crystal; symmetry; method; result
Mg2CdZnSe4; P3m1, #156; DFT (PBEsol); Debye temperature from elastic wave velocities 218.1 K
Ga2AlPN2; Imm2, #44; DFT-LDA; N(E) within ~0.2 eV of EF 0.051 states/eV per atom